[DFT (r2SCAN)] BiGaO3 (space group R3c): stiffness coefficient c11 = 246 GPa, stiffness coefficient c12 = 125 GPa, stiffness coefficient c13 = 40.2 GPa, stiffness coefficient c33 = 184 GPa, stiffness coefficient c44 = 35.9 GPa, stiffness coefficient c14 = 36.7 GPa
[DFT (r2SCAN)] ZrMnGe (space group P4/nmm, tetragonal): stiffness coefficient c11 = 210 GPa, stiffness coefficient c12 = 98.1 GPa, stiffness coefficient c13 = 59.9 GPa, stiffness coefficient c33 = 221 GPa, stiffness coefficient c44 = 70.7 GPa, stiffness coefficient c66 = 129 GPa
[DFT (r2SCAN)] Y2Ni4IrGe3 (space group P-4m2, tetragonal): stiffness coefficient c11 = 199 GPa, stiffness coefficient c12 = 95.3 GPa, stiffness coefficient c13 = 137 GPa, stiffness coefficient c33 = 201 GPa, stiffness coefficient c44 = 50.6 GPa, stiffness coefficient c66 = 43.8 GPa
[r2SCAN+rVV10] CaScSb (space group P4/nmm, tetragonal): stiffness coefficient c11 = 91.5 GPa, stiffness coefficient c12 = 34.5 GPa, stiffness coefficient c13 = 30.0 GPa, stiffness coefficient c33 = 111 GPa, stiffness coefficient c44 = 32.9 GPa, stiffness coefficient c66 = 50.5 GPa
[DFT (r2SCAN)] NdSbO4 (space group P2_1/c, monoclinic): stiffness coefficient c44 = 111 GPa, stiffness coefficient c55 = 57.5 GPa, stiffness coefficient c66 = 1.8 GPa, stiffness coefficient c15 = 5.6 GPa, stiffness coefficient c25 = 10.5 GPa, stiffness coefficient c35 = -5.3 GPa
[DFT (r2SCAN)] Ti2NbIr (space group Ama2, orthorhombic): stiffness coefficient c11 = 335 GPa, stiffness coefficient c12 = 118 GPa, stiffness coefficient c13 = 123 GPa, stiffness coefficient c22 = 301 GPa, stiffness coefficient c23 = 179 GPa, stiffness coefficient c33 = 302 GPa
[DFT (r2SCAN)] VMo15 (space group Cmmm, orthorhombic): stiffness coefficient c44 = 163 GPa, stiffness coefficient c55 = 102 GPa, stiffness coefficient c66 = 101 GPa
[DFT (r2SCAN)] Ca3Ag2Ga9 (space group Immm, orthorhombic): stiffness coefficient c44 = 51.1 GPa, stiffness coefficient c55 = 36.4 GPa, stiffness coefficient c66 = 55.2 GPa
[r2SCAN+rVV10] C3H6AuIN2S (space group P21/c): stiffness coefficient c11 = 18.0 GPa, stiffness coefficient c12 = 9.1 GPa, stiffness coefficient c13 = 12.7 GPa, stiffness coefficient c22 = 25.3 GPa, stiffness coefficient c23 = 13.5 GPa, stiffness coefficient c33 = 21.1 GPa
[DFT (r2SCAN)] LaPtCuIn5 (space group Imm2, orthorhombic): stiffness coefficient c11 = 120 GPa, stiffness coefficient c12 = 56.8 GPa, stiffness coefficient c13 = 46.4 GPa, stiffness coefficient c22 = 140 GPa, stiffness coefficient c23 = 64.5 GPa, stiffness coefficient c33 = 122 GPa
[r2SCAN+rVV10] CrAmO6 (space group C2, monoclinic): stiffness coefficient c44 = 20.0 GPa, stiffness coefficient c55 = 15.4 GPa, stiffness coefficient c66 = 27.5 GPa, stiffness coefficient c15 = -4.4 GPa, stiffness coefficient c25 = 3.8 GPa, stiffness coefficient c35 = -4.6 GPa
[DFT (r2SCAN)] Mg6MnGa2 (space group Cm, monoclinic): stiffness coefficient c46 = 5.6 GPa
[r2SCAN+U] Cr2Ti3Sb(PO4)6 (space group P1, triclinic): stiffness coefficient c24 = -0.1 GPa, stiffness coefficient c25 = 2.8 GPa, stiffness coefficient c26 = -18.0 GPa, stiffness coefficient c34 = -12.8 GPa, stiffness coefficient c35 = -11.2 GPa, stiffness coefficient c36 = -0.5 GPa
[DFT (r2SCAN)] BaCa4Cu2N4 (space group P4/ncc): stiffness coefficient c11 = 108 GPa, stiffness coefficient c12 = 48.2 GPa, stiffness coefficient c13 = 41.6 GPa, stiffness coefficient c33 = 161 GPa, stiffness coefficient c44 = 25.7 GPa, stiffness coefficient c66 = 38.8 GPa
[DFT (r2SCAN)] LaNiAs (space group P-6m2, hexagonal): stiffness coefficient c11 = 173 GPa, stiffness coefficient c12 = 89.9 GPa, stiffness coefficient c13 = 68.1 GPa, stiffness coefficient c33 = 138 GPa, stiffness coefficient c44 = 47.4 GPa
[DFT (r2SCAN)] CsLa3F10 (space group Fm-3m): stiffness coefficient c11 = 113 GPa, stiffness coefficient c12 = 56.9 GPa, stiffness coefficient c44 = 36.5 GPa
[DFT (r2SCAN)] Ba2SrUO6 (space group P2_1/c, monoclinic): stiffness coefficient c44 = 44.3 GPa, stiffness coefficient c55 = 42.4 GPa, stiffness coefficient c66 = 42.0 GPa, stiffness coefficient c15 = -0.3 GPa, stiffness coefficient c25 = 7.0 GPa, stiffness coefficient c35 = -7.9 GPa
[DFT (r2SCAN)] Sr2Rh9B6 (space group P6/mmm): stiffness coefficient c11 = 308 GPa, stiffness coefficient c12 = 128 GPa, stiffness coefficient c13 = 120 GPa, stiffness coefficient c33 = 421 GPa, stiffness coefficient c44 = 89.3 GPa
[r2SCAN+U] MnTaVO6 (space group P-31c, trigonal): stiffness coefficient c11 = 308 GPa, stiffness coefficient c12 = 141 GPa, stiffness coefficient c13 = 63.0 GPa, stiffness coefficient c33 = 152 GPa, stiffness coefficient c44 = 48.5 GPa, stiffness coefficient c15 = -2.9 GPa
[DFT (r2SCAN)] Y2B5 (space group P2_1/c, monoclinic): stiffness coefficient c11 = 348 GPa, stiffness coefficient c12 = 15.9 GPa, stiffness coefficient c13 = 26.0 GPa, stiffness coefficient c22 = 341 GPa, stiffness coefficient c23 = 59.5 GPa, stiffness coefficient c33 = 301 GPa
[DFT (r2SCAN)] Sr3Rh4Pb13 (space group Pm-3n, cubic): stiffness coefficient c11 = 107 GPa, stiffness coefficient c12 = 39.4 GPa, stiffness coefficient c44 = 21.1 GPa
[DFT (r2SCAN)] Y6RhSe3S2 (space group C2/m, monoclinic): stiffness coefficient c46 = -8.8 GPa
[DFT (r2SCAN)] Na16Ba6N (space group Im-3m): stiffness coefficient c11 = 14.0 GPa, stiffness coefficient c12 = 6.9 GPa, stiffness coefficient c44 = 6.0 GPa
[DFT (r2SCAN)] ordered Ga0.5Al0.5F3 (space group R-3, rhombohedral): stiffness coefficient c15 = -4.8 GPa